Calculated properties

HSE06 ΔSCF on r2SCAN+rVV10 geometries run on clean monoclinic HfO2(001) surface, surface Hf atom (bonded to 5 O, and to 3 F of the adsorbate; 1.1 Å below the adsorbate-free surface's top heavy atom) beside intact adsorbed WF6, coverage 0.95 × 10¹⁴ cm⁻² (remark: its lab check passed, but had no case like this; the surface is metastable, as it has a lower form; at best metastable, as a reacted form is lower; a bond of the surface opens; less sure for a transition metal in a compound) finished: Hf 4f7/2 CLS relative to the substrate component = 0.62 eV
r2SCAN + Landauer transport run on Ru-for-Ni substitution at the Σ7 [-111] (321) symmetrical tilt GB of NiAl (CsCl prototype), segregant areal density 3.26 nm^-2 (remark: this method missed its lab check on pure metals' clean boundaries; may not be converged) finished: ΔRA relative to the clean boundary = 0.22 fΩ m², areal resistance = 0.959 fΩ m², mean electron reflection probability = 50.1 %, G/A (Landauer) = 0.5220 ×10¹⁵ S/m²
transition-state theory on RPBE with r2SCAN+rVV10's prefactor run on Cr adatom on Pt(111) (remark: the same calculation in r2SCAN+rVV10 missed its lab check on barriers; only a scale, as the barrier is under 3 kT) finished: jump rate per path along the easiest diffusion direction at 250 °C = 1.4e+11 s⁻¹, jump rate per path along the easiest diffusion direction at 400 °C = 2.6e+11 s⁻¹
ωB97M-V//ωB97X-D3(BJ) run on the gas-phase dissociation Ga(NH2)(NHtBu)2⁻ → Ga(NH2)(NHtBu)⁻ + NHtBu (remark: not checked against measurements; the ion is at best metastable) finished: dissociation energy D_0 = 1.88 eV
ωB97X-D3(BJ) run on gas-phase complex formed between ScBr3 and CH3CH(CH3)OH before protolysis releases HBr and leaves Sc(CH3CH(CH3)O)Br2, spin-zero state finished: S − ΣS(free reactants) at 298 K, 1 bar = -166.7 J/(mol K), overall charge on the first reactant's atoms by Hirshfeld (stockholder) partitioning = -0.32 e
HISS run on Ga on Hf's site near the interface of amorphous HfO2 on amorphous InGaZnO4, 0.6 Å into the amorphous HfO2 from interface 2, at a site bonded to 8 O (remark: one site in one model; involves a charge at which the stack's own anions bond to each other; the same calculation in HSE06 missed its lab check) finished: defect level (+1/-1) above E_V of a-InGaZnO4 = 2.04 eV
r²SCAN run on amorphous ternary oxide containing gallium and zinc in a mole ratio of 1 to 5, Zn atom (neighbours O at 1.89, 1.94, 1.97 and 2.22 Å; nearest metal Zn at 2.92 Å; 6.52 Å from the defect) at an O vacancy holding one H (charge 0; as H on metal; the missing O was bonded to 2 Ga and 1 Zn; nearest metals Ga at 1.7 Å, Zn at 2.0 Å, Ga at 2.9 Å, Zn at 3.0 Å and Zn at 3.3 Å) (remark: not checked against measurements; a learned potential made the glass; it may ionize in a larger cell; the isotropic part lacks core polarization; this form is never the stable one in HSE06) finished: ⁶⁷Zn isotropic hf coupling = 17.8 MHz, principal ⁶⁷Zn hyperfine coupling constant of smallest magnitude = 17.1 MHz, ⁶⁷Zn hyperfine principal value (intermediate in magnitude) = 17.6 MHz, largest-magnitude ⁶⁷Zn A-tensor principal component = 18.6 MHz
PBEsol run on C at the Σ11 (332)[1-10] symmetric tilt grain boundary in bcc W, one solute atom per 0.94 nm² (remark: the same calculation in r2SCAN missed its lab check) finished: solute trapping energy at the most stable trap site relative to an interstitial site in bulk W, negative if trapped = -2.77 eV
LAK on r2SCAN geometries run on glassy In2O3, In atom (bonded to 6 O at 2.12 to 2.31 Å) (the lower in coupling of 2 such), defect-free quenched configuration #6 (remark: such values missed their lab check, which had only other elements; a learned potential made the glass) finished: ¹¹⁵In C_Q = -155 MHz
r²SCAN run on heavily doped Ge (Fd-3m) with Zn substituting for 1.56% of the host atoms (6.8×10²⁰ cm⁻³), periodically doped with neutral impurities, r2SCAN cell parameters from before doping, excluding SOC, CB edge read at the L point (remark: not checked against measurements) finished: change in energy on doping of the lowest level arising from the conduction band edge splitting = 0.060 eV, spectral weight of the lowest CBM-derived level = 74 %, E(2nd-lowest split CBM level, doped) − E_CBM(undoped) = 0.263 eV, spectral weight of the second-lowest CBM-derived level = 15 %
r²SCAN run on wurtzite GaN in P63mc, As on N's site next to Zn on Ga's site, in its lowest form at each charge (remark: the spin is unsure; not checked against measurements) finished: lowest principal value of the defect elastic dipole, q = +1, Fermi energy at the valence-band maximum (expansion positive) = 13.9 eV, intermediate principal value of the force dipole tensor (elastic dipole, positive for dilation of the crystal) in the +1 charge state, E_F at the valence band top = 23.5 eV, highest principal component of the elastic dipole tensor, P_max (charge state +1, Fermi level at the valence band maximum, positive for expansion of the host) = 24.0 eV
ωB97X-D3(BJ) run on the product complex of the gas-phase ligand exchange NiCl2 + AlH(CH3)2 → NiHCl + Al(CH3)2Cl, triplet finished: Ni–Cl separation for the bond that undergoes scission in the reaction = 2.27 angstrom, bond order (Mayer) of the Ni–Cl bond broken on going from reactants to products = 0.58, Al–H separation for the bond that undergoes scission in the reaction = 4.32 angstrom, bond order (Mayer) of the Al–H bond broken on going from reactants to products = 0.00, r(Ni–H) for the bond made in the reaction = 1.52 angstrom, Ni–H Mayer BO (bond made in the reaction) = 0.98
LAK on r2SCAN geometries run on non-crystalline In–Ga–Zn oxide with [In]:[Ga]:[Zn] = 3:2:1, O atom (bonded to 3 In and 1 Zn; 3.00 Å from the defect) at interstitial H (charge +1; as a hydroxyl; nearest metals Zn at 2.4 Å, Ga at 2.5 Å, Zn at 2.5 Å, In at 2.9 Å and In at 3.1 Å) (remark: such values missed their lab check; a learned potential made the glass; the sign means little, as η is near 1) finished: ¹⁷O QCC (C_Q) = -2.20 MHz
r²SCAN run on chlorine incorporated in place of oxygen in the amorphous InGaZnO4 network, in place of an O atom that had two Ga neighbors at 1.83 and 1.85 Å and one Zn neighbor at 1.96 Å (remark: a learned potential made the glass; not checked against measurements; one site in one model) finished: Fermi level, counted upwards from the conduction band minimum, at which the ion takes two electrons and parts into a neutral O vacancy and a distant ion (charge +1) = 0.77 eV
r2SCAN+rVV10 run on Lu_Mo defect in a free-standing 2H-MoS2 monolayer (remark: such values missed their lab check) finished: (−/2−) defect level above the top of the valence band = 1.84 eV, (−/2−) defect level below the bottom of the conduction band = -0.07 eV, absolute (-1/-2) transition level (vacuum level = 0) = -4.32 eV
r²SCAN run on non-crystalline In–Ga–Zn oxide with [In]:[Ga]:[Zn] = 3:1:1, In atom (bonded to 5 O and 1 H; to 5 O without the defect; 2.44 Å from the defect) at an O vacancy with one H 2.7 Å away (charge -1; as H on metal; the missing O was bonded to 4 In; the metals nearest to the vacant site are In at 1.9 Å, In at 2.3 Å, In at 2.6 Å, In at 2.7 Å and In at 2.8 Å) (remark: such values missed their lab check, which had only other elements; a learned potential made the glass; it may ionize in a larger cell; metals trap two of the electrons, and in HSE06 such forms are almost never as stable as charge +1) finished: ¹¹⁵In C_Q = -181 MHz, quadrupole asymmetry parameter η = 0.63
r²SCAN run on Cu at the Al site of the Σ11 (113) symmetric tilt grain boundary about [1-10] in L1₂ Al3Sc, segregant areal density 1.81 nm^-2 (remark: the solute's site lies off the boundary plane) finished: shortest Cu-Al contact = 2.60 angstrom, shortest Cu-Sc contact = 2.87 angstrom, Bader charge q_B of the Cu impurity = -0.99 e, extra boundary-normal displacement of the grains compared with the clean boundary (positive = expansion) = -0.06 angstrom
HSE06 on r2SCAN geometries run on non-crystalline In–Ga–Zn oxide with [In]:[Ga]:[Zn] = 2:3:1, metal with a share of the trapped electrons at an O vacancy holding one H (charge -1; with two electrons trapped on metals) (remark: such values missed their lab check, which had only other elements; a learned potential made the glass; some sites may ionize in a larger cell; some sites aren't minima in HSE06; some sites include a lasting rearrangement of the glass; most sites are probably less stable than at charge +1) finished: site-averaged magnitude of C_Q for ¹¹⁵In (26 sites with In in that position) = 264 MHz, min. absolute ¹¹⁵In QCC (C_Q, 26 In sites) = 101 MHz, largest absolute ¹¹⁵In quadrupole coupling constant C_Q among 26 sites where the atom is In = 417 MHz, site-to-site variation in the absolute ¹¹⁵In quadrupole coupling constant C_Q (1σ, 26 indium sites) = 80 MHz, average magnitude of C_Q = e²qQ/h for ¹¹⁵In over the 6 sites with In–O coordination number 3 = 309 MHz, average magnitude of C_Q = e²qQ/h for ¹¹⁵In over the 14 sites with In–O coordination number 4 = 255 MHz
r2SCAN+rVV10//rev-vdW-DF2 run on the reaction HCHO* → CH2* + O* on Rh(111) precovered with 2.5 Me-amd per nm², 1.57 nm² cell, Me-amd: N,N'-dimethylacetamidinate (remark: the same calculation in rev-vdW-DF2 missed its lab check on clean surfaces' barriers; any barrier to entering the layer is left out; the slab's lower magnetic state isn't used) finished: apparent activation energy relative to the gas-phase reactant = -0.28 eV
binary-encounter-Bethe (BEB) theory on G0W0 levels//ωB97X-D3(BJ) run on gaseous GaH2(OEt), name: ethoxodihydridogallium (remark: not checked against measurements) finished: electron energy at the ionization cross section maximum = 79 eV
rev-vdW-DF2 run on H adatom on Ta-precovered, Al-terminated Al3Ta(110) (15.8 Ta/nm²), periodic surface cell of 1.4 square nanometres finished: smallest bond length between H of the adsorbate and Ta of the surface = 1.97 angstrom
PBEsol on r2SCAN geometries run on W(110)/a-Al2O3/W(110) MIM structure with 6.2 added oxygen atoms per nm², N on O's site (1.2 Å outside the electrode's outer plane; nearest its centre are N at 0.0 Å, Al at 1.8 Å and W at 2.0 Å) in a stack (remark: atoms' shifts narrowly missed their lab check; one small model of the interface; the stack has a lower, rebuilt form) finished: defect-induced initial-state Al 2p CLS of a single atom at 3.7 Å from the centre of the defect = -0.06 eV
rev-vdW-DF2 run on Ru(CO)5 adsorbed on Ru(0001) precovered with 10.1 H per nm², 1.59 nm² cell (remark: a ligand is bound by another atom than usual; an adsorbed state may be short-lived; it may split as it lands; the search may have missed a lower arrangement of the layer) finished: q_Bader(ads) = -1.38 e
ωB97X-D3(BJ) run on the gas-phase insertion IrCl3 + SiF2 → Ir(SiClF2)Cl2 finished: first reactant's reacting Ir–Cl bond length = 2.18 angstrom, Ir-Cl Mayer BO (reacting bond, reactant 1) = 1.14, Hirshfeld charge of Ir in the first reactant = 0.28 e